Simulation summary

SevenNet-0 (machine-learned potential) run on Th2As2Se (P-3m1) finished: ΔEf = -1.3 eV atom⁻¹